First-principles data

| compound | system | method | remark | result |
|---|---|---|---|---|
| a-Al$_2$O$_3$ slab with 7.2 surface OH per nm² | reaction [C4H12NSi]* + Mo(PhEt)2 → [C4H12NSi]Mo(PhEt)* + PhEt (Mo(PhEt)2 = bis(ethylbenzene)molybdenum) at a full inhibitor layer of bis(dimethylamino)dimethylsilane (bound by SiMe2(NMe2)2 + H* → SiC4H12N* + C2H7N; 1.8 per nm²), slab cell with a surface area of 1.11 nm² | optB88-vdW//r2SCAN+rVV10 | not checked against measurements; from a constrained structure, not a true saddle; one patch of a glass that a learned potential made; the slab has a lower form | TS energy relative to separated reactants 1.01 eV |
| a-Si$_3$N$_4$ with 4.3 NH$_2$ and 4.3 NH groups per nm² after chemisorption of Mo(cht)(CO)$_3$ as Mo(cht)(CO)$_2$* with loss of CO | reaction Mo(cht)(CO)2* + H2 → MoH(cht)(CO)2* + H* (with that H on an atom that held the fragment), slab cell with a surface area of 1.16 nm² | HSE06-D3(BJ)//r2SCAN+rVV10 | not checked against measurements; a lower path may exist; its edge-sharing tetrahedra may be unusually reactive; one patch of a glass that a learned potential made; the reference surface relaxed to a lower form; the slab has a lower form | TS energy relative to separated reactants 0.98 eV |
| methyl-terminated amorphous SiO$_2$ with residual OH (2.8 Si-CH$_3$ and 1.4 OH per nm²), a model of SiOCH | reaction O-H* + Ru(tmm)(CO)3 → O-Ru(CO)3(tmm·H)* (Ru(tmm)(CO)3 = tricarbonyl(trimethylenemethane)ruthenium) at a full inhibitor layer of octylphosphonic acid (bound by OctPO3H2 + OH* → PC8H18O3* + H2O; 0.7 per nm²), slab cell with a surface area of 1.45 nm² | r2SCAN+rVV10 | not checked against measurements; one patch of a glass that a learned potential made; the slab may have a lower form | TS energy relative to separated reactants 1.88 eV; reaction barrier from the adsorbed state 2.52 eV; ΔE$_{TS}$, inhibited minus uninhibited surface, each at its best site 1.42 eV; energy change of reaction from isolated reactants to adsorbed products 0.91 eV |
| amorphous HfO2 with 6.7 OH per nm² | reaction O-H* + HfCp2Me2 → O-Hf(C5H5)2Me* + CH4 (HfCp2Me2 = bis(cyclopentadienyl)dimethylhafnium) at a full inhibitor layer of trimethoxy(propyl)silane (bound by Si(nPr)(OMe)3 + H* → SiC5H13O2* + CH4O; 2.5 per nm²), 1.19 nm² cell | ωB97M-V//r2SCAN+rVV10 | not checked against measurements; from a constrained structure, not a true saddle; one patch of a glass that a learned potential made | TS energy relative to separated reactants 3.19 eV; reaction barrier from the adsorbed state 3.98 eV; ΔE$_{TS}$, inhibited minus uninhibited surface, each at its best site 3.52 eV |